Simulation summary

With r2SCAN, we obtain for Ag-doped Σ3 (111)[11̄0] symmetric tilt grain boundary in bcc Mo (replacing molybdenum 2.9 Å from the grain-boundary plane, one solute atom for every 0.69 nm²) (remark: this method missed its lab check) a segregation energy ΔE_seg from a bulk Mo substitutional site (negative if bound) of -0.13 eV.